Computed values

* amorphous InGaZnO4 of low density (4.75 g/cm³), O atom (bonded to 2 In and 1 Zn; 2.92 Å from the defect) at an O vacancy (charge 0; the missing O was bonded to 2 In, 1 Ga and 1 Zn; nearest metals Zn at 1.8 Å, Ga at 1.9 Å, In at 2.6 Å, In at 2.6 Å and Ga at 3.3 Å): HSE06 on r2SCAN geometries (remark: such values missed their lab check; a learned potential made the glass; the sign means little, as η is near 1) nuclear quadrupole coupling constant C_Q of ¹⁷O 5.32 MHz